Calculated properties

DFT (r2SCAN) predicts that MgPd4Pt in Cmmm has an electric field gradient V_zz at Pt of -4.15 ×10²¹ V/m² and an asymmetry parameter of the electric field gradient at Pt of 0.90.

r2SCAN + SOC gives Hg5SeS4 in P3m1 (remark: The undoped crystal's own electrons and holes change the coefficient by 10 μV/K or more up to 10¹⁹ per cm³ at 300 K, up to 10²⁰ at 600 K and up to 10²⁰ at 900 K, and the second set's often at heavier doping and lower temperature too. Those values, of which some even have their sign reversed, hang on the gap, and on giving electrons and holes the same relaxation time. r2SCAN can close a real gap) a c-axis electrical conductivity per relaxation time σ/τ of the undoped material at 300 K of 0.69 ×10¹⁸ per Ω m s, a c-axis electrical conductivity per relaxation time σ/τ of the undoped material at 600 K of 1.7 ×10¹⁸ per Ω m s and a c-axis electrical conductivity per relaxation time σ/τ of the undoped material at 900 K of 2.8 ×10¹⁸ per Ω m s.

DD-RSH-CAM predicts that antisite Te on the Tl sublattice in TlAgTe in Pnma (remark: further charges may be stable) has a transition level (+1/-1) above E_v of 0.22 eV and a transition level (+1/-1) below E_c of 0.85 eV.

r2SCAN+U+rVV10 gives Rb6Co3Cl14 in P1 an electron effective mass along a of 24 m_e.

DFT (r2SCAN) predicts that the 193Ir Mössbauer spectrum of Cr3IrN in Pm-3m has an Ir Mössbauer ΔE_Q of 0.79 mm/s, an electric field gradient V_zz at Ir of 5.13 ×10²¹ V/m² and an asymmetry parameter of the electric field gradient at Ir of 0.00.

hybrid DFT (HSE06) predicts that Cu3Co4O12 in Im-3 has a size of the largest magnetic moment inside any cobalt atomic sphere of 0.94 Bohr magnetons.

DFT (r2SCAN) predicts that Ni5Ir4Ga4 in I4/m has an electric field gradient V_zz at Ir of 4.81 ×10²¹ V/m², an asymmetry parameter of the electric field gradient at Ir of 0.39, an Ir quadrupolar coupling magnitude of 94.9 MHz and a max. NQR freq. (Ir) of 48.7 MHz.

r2SCAN + SOC predicts that Rb2Eu2BiSb in P4mm has a magnetic anisotropy energy density of 0.18 MJ/m³ and a magnetic anisotropy energy (MAE) of 0.15 meV per magnetic atom.

DFT (r2SCAN) gives Ta5Au in Cmmm an electric field gradient V_zz at Au of -4.70 ×10²¹ V/m², an asymmetry parameter of the electric field gradient at Au of 0.80, an Au quadrupolar coupling magnitude of 62.1 MHz and a max. NQR freq. (Au) of 34.2 MHz.

r2SCAN with HSE06 band edges predicts that Sb on Ge's site in GeSi2O6 in C2/c (in the growth that favours it most) has a formation energy with the Fermi level at midgap of 1.86 eV.

r2SCAN + SOC predicts that FePtAl in Cmcm has a magnetic anisotropy energy density of 3.99 MJ/m³, a magnetic anisotropy energy (MAE) of 1.0 meV per magnetic atom, a magnetic anisotropy field H_K of 12 T, a κ (magnetic hardness) of 2.75 and an upper limit of the energy product of 132 kJ/m³.

DFT (r2SCAN) gives Ca4C3S in P-1 an electronic DOS at the Fermi energy of 0.027 per eV per atom.

DFT (r2SCAN) gives the 193Ir Mössbauer spectrum of LaRhIrSi2 in I-4m2 an Ir Mössbauer ΔE_Q of -1.17 mm/s, an electric field gradient V_zz at Ir of -7.59 ×10²¹ V/m² and an asymmetry parameter of the electric field gradient at Ir of 0.00.

GW (G₀W₀@r2SCAN) gives BaAgAs in P6_3/mmc a calculated bandgap energy of 0.7 eV.

r2SCAN+rVV10 with HSE06 band edges gives CaF2(111) on top of Bi2Se3O10(110) (remark: this method missed its lab check) a conduction band offset of CaF2 with respect to Bi2Se3O10 of 3.24 eV.

r2SCAN with HSE06 band edges gives W on CdZnTe2(110) (remark: this method failed a lab check: a barrier's change between two contacts on one III–V crystal; this method failed a lab check: a barrier's change between two nitrides or other such compounds on Si or Ge) a Schottky barrier Φ_n of 0.27 eV and a Schottky barrier Φ_p of 1.21 eV.

DFT (r2SCAN) predicts that Sr2Pd3AuSb4 in P-4m2 has an Au quadrupolar coupling magnitude of 45.7 MHz and a max. NQR freq. (Au) of 22.8 MHz.

DFT (r2SCAN) gives HfPt7Si2 in I4/mmm an electric field gradient V_zz at Hf of -2.17 ×10²¹ V/m², a Hf quadrupolar coupling magnitude of 177 MHz, a max. NQR freq. (Hf) of 37.9 MHz and an electric field gradient V_zz at Si of 0.36 ×10²¹ V/m².

r2SCAN with HSE06 band edges predicts that C incorporated on the Zr sublattice in monoclinic ZrO2 (defect formation energy minimized over growth conditions) (remark: further charges may be stable) has a defect formation energy of the +4 charge state for E_F at the valence band edge of -0.58 eV, a defect formation energy of the +3 charge state for E_F at the valence band edge of -0.01 eV, a defect formation energy of the +2 charge state for E_F at the valence band edge of 0.58 eV, a defect formation energy of the +1 charge state for E_F at the valence band edge of 0.99 eV, a defect formation energy of the 0 charge state for E_F at the valence band edge of 1.92 eV and a defect formation energy of the -1 charge state for E_F at the valence band edge of 6.47 eV.

r2SCAN+rVV10 gives Rb2HgTeSe in P2_1/m an electric field gradient V_zz at Hg of 55.0 ×10²¹ V/m², an asymmetry parameter of the electric field gradient at Hg of 0.45, a Hg quadrupolar coupling magnitude of 514 MHz and a max. NQR freq. (Hg) of 266 MHz.

PBE0 gives the F–F complex (F_O–F_O) in zircon-type ZrSiO4 an association energy (F_O⁺¹ + F_O⁺¹ ⇌ (F_O-F_O)⁺², > 0 is attractive) of -0.25 eV.

DFT (r2SCAN) predicts that Rh2IrZn5 in I4/mmm has an electric field gradient V_zz at Ir of 18.5 ×10²¹ V/m², an asymmetry parameter of the electric field gradient at Ir of 0.00, an Ir quadrupolar coupling magnitude of 365 MHz and a max. NQR freq. (Ir) of 183 MHz.

DFT (r2SCAN) predicts that La8IrIn3 in P6_3mc has an electric field gradient V_zz at Ir of 0.49 ×10²¹ V/m², an asymmetry parameter of the electric field gradient at Ir of 0.00, an Ir quadrupolar coupling magnitude of 9.69 MHz and a max. NQR freq. (Ir) of 4.84 MHz.

r2SCAN + SOC gives BaAgSF in P4/nmm an undoped conductivity σ along lattice vector a divided by scattering time τ at 900 K of 7e-05 ×10¹⁸ per Ω m s and a c-axis electrical conductivity per relaxation time σ/τ of the undoped material at 900 K of 3.2e-05 ×10¹⁸ per Ω m s.

DFT (r2SCAN) predicts that the 197Au Mössbauer spectrum of Ti2Pt2Au in P4/mbm has an Au Mössbauer ΔE_Q of 1.95 mm/s, an electric field gradient V_zz at Au of 18.4 ×10²¹ V/m² and an asymmetry parameter of the electric field gradient at Au of 0.00.

DFT (r2SCAN) gives Ba2PtIn in Amm2 an electric field gradient V_zz at Pt of -14.4 ×10²¹ V/m² and an asymmetry parameter of the electric field gradient at Pt of 0.08.

DFT (r2SCAN) gives the 193Ir Mössbauer spectrum of ZrNiIr2 in P4/mmm an Ir Mössbauer ΔE_Q of 2.04 mm/s, an electric field gradient V_zz at Ir of 13.0 ×10²¹ V/m² and an asymmetry parameter of the electric field gradient at Ir of 0.30.

r2SCAN + SOC predicts that FeCo2Pt8 in C2/m has an orbital moment of Fe with magnetisation in the [0.43 0 1] direction of 0.068 Bohr magnetons, an orbital moment of Co with magnetisation in the [0.43 0 1] direction of 0.088 Bohr magnetons, an orbital moment of Fe with magnetisation in the [−0.45 0 1] direction of 0.070 Bohr magnetons and an orbital moment of Co with magnetisation in the [−0.45 0 1] direction of 0.055 Bohr magnetons.

r2SCAN+rVV10 gives the 197Au Mössbauer spectrum of BaYAuTe3 in C2/m an Au Mössbauer ΔE_Q of 1.00 mm/s, an electric field gradient V_zz at Au of 8.87 ×10²¹ V/m² and an asymmetry parameter of the electric field gradient at Au of 0.60.

r2SCAN with HSE06 band edges gives Cr incorporated on the Nb sublattice in BaNbSbO6 in P-31c (defect formation energy minimized over growth conditions) a defect formation energy of the +1 charge state for E_F at the valence band edge of -0.20 eV, a defect formation energy of the 0 charge state for E_F at the valence band edge of 1.23 eV, a defect formation energy of the -1 charge state for E_F at the valence band edge of 3.70 eV and a defect formation energy of the -2 charge state for E_F at the valence band edge of 7.33 eV.

DFT (r2SCAN) predicts that a neutral Sn vacancy in LN-type ZnSnO3 (under tin-rich conditions) has a defect formation energy (no ionic relaxation) of 12.80 eV and a change in net magnetic moment of 2 Bohr magnetons.

DFT (r2SCAN) gives La4InGa in C2/m a Ga quadrupolar coupling magnitude of 20.5 MHz and a max. NQR freq. (Ga) of 10.8 MHz.